DFT results

Task: estimate the HSE result for C on O's site next to interstitial H in HfO2 (space group Pca21) (charge 0, spin 1/2, on the O site with 3 Hf at a mean 2.10 Å, about C1 symmetry, nucleus: Hf with 6 O at 2.05 to 2.27 Å and 1 C at 2.27 Å, 2.27 Å from the atom with the most spin) (remark: this charge is never the stable one; the electron may be partly the host's own; the isotropic part lacks core polarization).
Answer: ¹⁷⁷Hf principal hyperfine coupling constant (smallest in magnitude) 64.7 MHz, intermediate-magnitude principal value of the ¹⁷⁷Hf hyperfine tensor 64.9 MHz and ¹⁷⁷Hf HFC principal value Aii (greatest in magnitude) 87.4 MHz